Calculated properties

crystal, space group, system, theory, result
Ge3 Si1, P-1, "neutral Ge vacancy defect (site 3 of 6), simulation box of 32 atoms", r2SCAN meta-GGA, "avg. 1NN radial relaxation around the defect (+ outward, − inward) -0.595 Å; maximum host-atom displacement 2.083 Å"
Se4 Ta3 (0001) surface, P63/m, 8.5 Å slab, r2SCAN meta-GGA, average nearest-neighbor distance 2.552 Å; distance between the top and bottom atomic planes of the slab 7.406 Å; minimum interatomic distance 2.430 Å
Ga4Al4N7P, Cm, "neutral Ga-on-Al antisite (site 4 of 4), 32-atom cell", r2SCAN+D4, computed largest eigenvalue gap in the neighborhood of the Fermi level 0.288 eV; computed HOMO-LUMO energy gap ΔEHL 0.288 eV
Mg1 S2 Zn1 (11-20) surface, P3m1, 3.9 Å slab, GW (G0W0@r2SCAN), computed energy gap 6.12 eV
zirconium(IV) nitride (Zr3N4), R-3m, "(11-20) face, 6.8 Å slab", r2SCAN meta-GGA, E_vac − E_CBM 2.27 eV
Ga1 In5 Se5 Te1, Cm, "nanosheet, 1 ML", HSE06+D3, energy of cleavage 0.18 J m⁻²
Pd1 Sn1 Zr1, Pnma, -, DFT (PBEsol), N(E) within ~0.4 eV of EF 0.675 states/eV per atom
tin sesquioxide (Sn2O3), C2/m, "nanosheet, 1 ML", rVV10, ionisation energy 5.56 eV